## W2TeSSe2 (space group #6)
PET-OMAD-S (machine-learned potential) results
remark: doubtful: it includes the strain energy of another functional's geometry
ΔE_mix vs. Pm WSSe and Pm WTeSe: 11.77 meV/atom